With HSE06-D3(BJ)//r2SCAN+rVV10 with a ωB97M-V cluster correction, we obtain for the reaction O-InMe2* + OH → O-InMe(OH)* + Me (ligand's substitution by a radical; following O-H* + InMe3 → O-InMe2* + CH4; the grafted In is bonded to one O and one OH of the surface) on hydroxylated α-cristobalite SiO2(101) (single silanols, 4.9 OH/nm²) (1.63 nm² surface cell) (remark: not checked against measurements) a reaction energy (from the separated reactants to the separated products) of -1.27 eV, a reaction energy (from the separated reactants to the adsorbed products, before desorption) of -1.54 eV and a desorption energy of the gaseous product of 0.27 eV.

Calculations on an O atom (bonded to 3 Zr at 2.14 to 2.18 Å; 2.4 Å from the defect's centre; 3.9 Å into the amorphous ZrO2 from the electrode's outer plane) at an O vacancy (1.9 Å into the amorphous ZrO2 from the electrode's outer plane) in a stack of a-ZrO2 between two TiN(001) contacts (5.2 extra O/nm²) with r2SCAN ΔSCF (remark: atoms' shifts narrowly missed their lab check; one small model of the interface; a lower structure may be missing; the shift's zero is unsure by a few tenths of an eV) yield a core-level O 1s binding-energy shift (relative to the mean line 3 to 5.5 Å from the metal in the amorphous ZrO2 without the defect) of 0.04 eV.

Calculations on a substitutional Cd atom in cubic diamond (C) (charge -1, spin 1/2, about C3v symmetry, nucleus: Cd with 12 C at 1.90 to 2.60 Å, part of the defect, 1.94 Å from the atom with the most spin) with r2SCAN on HSE06 geometries yield a net spin on the atom (in its Voronoi cell) of 0.115 electrons.

Calculations on an O vacancy in amorphous In-Zn oxide (In:Zn = 5:1) with HSE06 (relaxed in HSE06) (remark: a learned potential made the glass; not checked against measurements; the RPA puts such levels lower in energy; some of its traps are shallow in r2SCAN, and may ionise in a larger cell; leaves out sites that trap nothing; at some sites another trap is over 1 eV lower) yield a standard deviation over sites of the transition level (+2/0) of 0.45 eV.

With r²SCAN, we obtain for an O atom (bonded to 3 In; 3.52 Å from the defect) at an O vacancy with one H 4.2 Å away (charge -1; as H on metal; the missing O was bonded to 2 In and 1 Zn; the metals nearest to the vacant site are In at 1.6 Å, In at 1.8 Å, Zn at 2.2 Å, Zn at 2.6 Å and In at 3.4 Å) in amorphous InGaZnO4 of low density (5.24 g/cm³) (remark: not checked against measurements; a learned potential made the glass; metals trap two of the electrons, and in HSE06 such forms are almost never as stable as charge +1; without the cell's charged background, about 0.2 eV higher per unit of positive charge; with the core hole its sign may differ) an initial-state O 1s binding-energy shift (relative to its element's mean in the defect-free film) of -0.12 eV and an initial-state O 1s binding-energy shift (relative to the same atom without the defect) of 0.20 eV.

Calculations on the etch step (*N)2SiF2 + HF(g) + H2O(g) → (*N)SiF3 + *NH + H2O(g) (HF breaking the Si-N back bond, with H2O as the proton's relay; once the site has reacted with 1 HF; the site also has a dative bond to *NH) on a-Si3N4 surface at coverages of 4.3 nm⁻² for NH2 and 4.3 nm⁻² for NH (at the Si that starts bonded to F at 1.64, F at 1.68, N at 1.86, N at 1.96 and N at 1.96 Å, whose 1.86 Å bond breaks, 1.16 nm² cell) with HSE06-D3(BJ)//r2SCAN+rVV10 (remark: one patch of a glass that a learned potential made; one site of one small amorphous model; the surface is metastable, as it has a lower form) yield a calculated gap of the thin slab with its surface states (before the step) of 4.63 eV, a highest occupied level of the slab (before the step, relative to vacuum) of -5.87 eV and a lowest unoccupied level of the slab (before the step, relative to vacuum) of -1.24 eV.

With r²SCAN, we obtain for a free-standing 0.66 nm thick (112) film of NbP in I41md (6 atomic layers, unlike faces with the top one Nb-terminated, with 3.4 N atoms/nm² adsorbed in an ordered layer on the top face, 300 K, current along [1-10], by projection on atomic spheres) (remark: magnetic here, unlike the bulk, perhaps spuriously; functionals differ widely on its moments) a share of the ballistic conductance (on the adsorbed N) of 1.4 %, a share of the ballistic conductance (layer 1 from the top, Nb) of 33.5 %, a share of the ballistic conductance (layer 2 from the top, P) of 2.1 %, a share of the ballistic conductance (layer 3 from the top, Nb) of 15.7 %, a share of the ballistic conductance (layer 4 from the top, P) of 1.1 % and a share of the ballistic conductance (layer 5 from the top, Nb) of 42.5 %.

With ωB97X-D3(BJ), we obtain for the transition state of the gas-phase protolysis RhCp(CO)2 + PH3 → Rh(PH2)(CO)2 + CpH (on the singlet potential energy surface) a magnitude of the imaginary frequency of 1126 cm-1, a C-P distance (additional bond between the two reactants) of 2.83 Å, a C-P Mayer bond order (additional bond between the two reactants) of 0.13 and a total Hirshfeld charge on the first reactant's atoms of -0.04 e.

Calculations on P-for-Al substitution at the NiAl(110)‖w-AlN(000-1) (N-terminated) coincidence interface (solute occupying an Al site 3.0 Å from the interface plane, one per 0.93 nm², surface cells matched 8:11, rotated by 12.4°, AlN strained 3.7% and -2.7%) with r²SCAN (remark: not checked against measurements; an idealized interface, with no sites tried inside the AlN) yield a segregation energy from a substitutional site in bulk NiAl (negative if bound) of -0.97 eV.

Calculations on WPt2 in Immm with RPBE (remark: not checked against measurements) yield a product ρλ of resistivity and mean free path (constant mean free path, along a) of 5.26 ×10⁻¹⁶ Ω m², a product ρλ of resistivity and mean free path (constant mean free path, along b) of 11.4 ×10⁻¹⁶ Ω m², a product ρλ of resistivity and mean free path (constant mean free path, along c) of 19.5 ×10⁻¹⁶ Ω m² and a product ρλ of resistivity and mean free path (constant mean free path, averaged over directions) of 9.11 ×10⁻¹⁶ Ω m².

Calculations on pyridine adsorbed on fluorinated monoclinic ZrO2(001), with 7.5 bridging F per nm² (associative (non-dissociative) adsorption at 0.93 nm⁻²) with HSE06-D3//r2SCAN+rVV10 (remark: not checked against measurements) yield an adsorption energy (negative if bound) of -1.55 eV.

Calculations on the gas-phase ligand exchange Ga(CH3)3 + Si(CH3)3(N(CH3)2) → Ga(N(CH3)2)(CH3)2 + Si(CH3)4 with transition-state theory with Eckart tunneling on ωB97M-V//ωB97X-D3(BJ) (remark: not checked against measurements) yield a log10 of the rate constant in cm³ molecule⁻¹ s⁻¹ (100 °C, high-pressure limit) of -33.4, a log10 of the rate constant in cm³ molecule⁻¹ s⁻¹ (200 °C, high-pressure limit) of -30.0, a log10 of the rate constant in cm³ molecule⁻¹ s⁻¹ (300 °C, high-pressure limit) of -27.7 and a log10 of the rate constant in cm³ molecule⁻¹ s⁻¹ (400 °C, high-pressure limit) of -26.1.

With DD-PBE0 on r2SCAN geometries, we obtain for an extra Ir atom in amorphous SiO2 with one OH group per six Si (ground-state site in each structural model, averaged over models) (remark: not checked against measurements; the glass is a bond-switching model; this method may prefer other sites) a transition level above valence band (+2/+1) of 4.45 eV and a transition level above valence band (+1/0) of 5.27 eV.

With r2SCAN ΔSCF, we obtain for an O atom (neighbours Ga at 1.93 Å (which has 3 O), Zn at 2.06 Å (5 O), In at 2.11 Å (6 O), In at 2.30 Å (6 O); 3.07 Å from the defect) at an O vacancy (charge 0; the missing O was bonded to 1 In, 1 Ga and 1 Zn; nearest metals Ga at 1.7 Å, Zn at 1.9 Å, In at 2.4 Å, Zn at 3.0 Å and Zn at 3.5 Å) in amorphous In-Ga-Zn-O (In:Ga:Zn = 4:2:3) (remark: not checked against measurements; a learned potential made the glass) a core-level O 1s binding-energy shift (relative to its element's mean in the defect-free film) of -0.29 eV.

Calculations on Si substituting for Y complexed with an O vacancy in cubic Y2O3 (charge state +3, C1 symmetry) with PBEsol at r2SCAN's lattice yield a mean distance from Si to 4 O neighbours (for the defect's Si) of 1.693 Å.

With r2SCAN+rVV10 + harmonic transition-state theory on rescaled r2SCAN geometries and vibrations, we obtain for interstitial N (N_{i}) diffusion in tungsten carbide (W2C) in P-31m (N on the C site with that atom kicked out in the ground state, along the fastest diffusion direction, in the (001) plane) (remark: not checked against measurements; the lowest interstitial has a host atom off its site, which may take a high barrier to reach; in the undisturbed crystal it would dissolve less, bind to vacancies more strongly and perhaps move faster; one saddle of the network is mostly a move of host atoms, with an assumed prefactor; most of the impurity would be trapped at vacancies, so a measured diffusivity would be lower; reaching this path from the most stable site may cost more) a log10 of the diffusivity in m²/s (100 °C) of -21.0, a log10 of the diffusivity in m²/s (400 °C) of -14.9, a log10 of the diffusivity in m²/s (800 °C) of -12.1, an activation energy of diffusion (Arrhenius slope at 400 °C) of 1.00 eV and a log10 of the diffusion prefactor D0 in m²/s (400 °C) of -7.4.